{"formula": "Sr5Bi2OTe", "sg": "P4/mmm, No. 123", "case": "at p = 1.5 GPa", "xc": "PBEsol", "hole mass (harmonic mean over directions) [m_e]": 0.153}
{"formula": "Sr4Zr3TiO12", "sg": "P4/mmm, No. 123", "case": "at p = 2 GPa", "xc": "TPSS", "remark": "doubtful", "hole mass (harmonic mean over directions) [m_e]": 1.422}
{"formula": "carbon", "sg": "C2/m, No. 12", "case": "+0.5% [100] uniaxial strain", "xc": "SCC-DFTB (tight binding)", "hole mass (harmonic mean over directions) [m_e]": 0.715, "observed": "unstrained C (diamond, Fd-3m): hole mass = 0.75 m_e (Hall effective mass)"}
{"formula": "C14H18Br2At2N2", "sg": "P-1, No. 2", "case": "at p = 4.5 GPa", "xc": "r2SCAN", "remark": "doubtful", "hole mass (harmonic mean over directions) [m_e]": 1.263}